Simulation summary

When trigonal Nb₃TiC₂Sn₂ (space group No. 156) is calculated with DFT-PBEsol, the formation energy is -0.61 eV/atom.